Simulation summary

When CuUP<sub>2</sub> (I4/mmm) (+3% (001) biaxial strain) is calculated with PET-OMat-S (machine-learned potential), the strain energy per atom is 16.51 meV atom⁻¹ and the mean in-plane stress (negative in compression) is 4.858 GPa.
We ran PET-MAD-S 1.6 (machine-learned potential) on γ-tungsten oxide (W<sub>18</sub>O<sub>49</sub>) (-0.75% (001) biaxial strain) and found that its strain energy per atom is 2.019 meV atom⁻¹ and its mean in-plane stress (negative in compression) is -3.333 GPa.
When Ti<sub>2</sub>SrBaO<sub>6</sub> (P4/mmm) (+0.8% (001) biaxial strain) is calculated with r²SCAN, the strain energy per atom is 1.597 meV atom⁻¹ and the mean in-plane stress (negative in compression) is 2.849 GPa.
We ran MS2 on LaCoO3 (R-3c) (+1% biaxial strain in the (0001) plane, other dimensions held) and found that its strain energy per atom is 2.661 meV atom⁻¹ and its mean in-plane stress (negative in compression) is 4.472 GPa.
We ran PET-MAD-S 1.6 (machine-learned potential) on AgPtF<sub>6</sub> (R-3) (+2% strain applied along the [1-100] axis) and found that its strain energy per atom is -0.292 meV atom⁻¹ and its σ<sub>uniaxial</sub> (tensile > 0) is 0.156 GPa.
When δ-SnAu (P6<sub>3</sub>/mmc) (-2% (0001) biaxial strain) is calculated with AM05 (remark: doubtful), the strain energy per atom is 9.435 meV atom⁻¹.
When NbZnF<sub>6</sub> (Fm-3m) (-1% (001) biaxial strain) is calculated with r²SCAN, the strain energy per atom is 2.693 meV atom⁻¹ and the mean in-plane stress (negative in compression) is -2.425 GPa.
We ran r²SCAN+D3(BJ) on Pb<sub>4</sub>H<sub>6</sub>Cl<sub>10</sub>Si<sub>4</sub> (P-1) (-1.2% strain applied along the [100] axis) and found that its strain energy per atom is 0.191 meV atom⁻¹ and its σ<sub>uniaxial</sub> (tensile > 0) is -0.180 GPa.
When rhombohedral graphite (C) (R-3m) (+1.5% uniaxial strain along [11-20], other dimensions held) is calculated with LDA, the strain energy per atom is 5.349 meV atom⁻¹ and the σ<sub>uniaxial</sub> (tensile > 0) is 16.32 GPa.
When Ga<sub>4</sub>HgAs<sub>4</sub>Se (R3m) (ε = +3.6% along [1-100], all other strain components zero) is calculated with PET-MAD-S 1.6+D3(BJ) (machine-learned potential), the strain energy per atom is 9.995 meV atom⁻¹ and the σ<sub>uniaxial</sub> (tensile > 0) is 3.696 GPa.
We ran PBEsol on GaMnGe (P4/nmm) (+2.4% (001) biaxial strain) and found that its strain energy per atom is 12.84 meV atom⁻¹ and its mean in-plane stress (negative in compression) is 5.547 GPa.
We ran PET-OMAD-S (machine-learned potential) on Bi<sub>2</sub>Si<sub>3</sub>O<sub>9</sub> (P6<sub>3</sub>/m) (-1.2% strain applied along the [1-100] axis) and found that its strain energy per atom is 0.717 meV atom⁻¹ and its σ<sub>uniaxial</sub> (tensile > 0) is -1.399 GPa.